Compound; Space group; System; Functional; Remark; Result
the reaction Ni(CH2CHCH2)2* + H* → Ni(CH2CHCH2)* + CH3CHCH2* on Si-terminated NiSi2(111) precovered with 7.8 H per nm²; -; 1.15 nm² cell; r2SCAN+rVV10//rev-vdW-DF2; "the same calculation in rev-vdW-DF2 missed its lab check on clean surfaces' barriers; the layer rearranges into a higher form than its reference, and a lower one may exist; the barrier may be too low, as DFT didn't follow the whole path; DFT didn't follow the whole path"; ΔE‡ from the separately adsorbed reactants 0.47 eV
hydroxylated wz-ZnO(0001) with 5.6 bridging OH per nm²; -; "reaction O-GaCl2* + H2O → O-GaCl(OH)* + HCl (co-reactant's ligand exchange; following O-H* + GaCl3 → O-GaCl2* + HCl; the grafted Ga is bonded to one O and one OH of the surface), surface supercell of 1.08 nm²"; RPBE//r2SCAN+rVV10; "r2SCAN+rVV10 missed its lab check on barriers; the barrier may be largely the molecule's release from another site; the polar slab has an unscreened field; the products lie above the transition state; the reference surface relaxed to a lower form; the saddle covers only part of the step"; "energy barrier measured from the adsorbed state 1.25 eV; transition-state energy relative to the separated reactants 0.60 eV"
ordered ZnSe0.25S0.75; P-43m; Zn-site Cd (Cd_Zn), atomically ordered alloy; r2SCAN meta-GGA; -; Bader charge of the Cd atom in charge state 0 0.89 e
gallium nitride (GaN); -; B–Ca complex (B_Ga–Ca_Ga), charge 0, Cs symmetry, local vibrational mode: the 2nd highest of 9; r2SCAN meta-GGA; -; ¹¹B→¹⁰B isotope shift of the harmonic frequency for the defect's B atom 30.0 cm⁻¹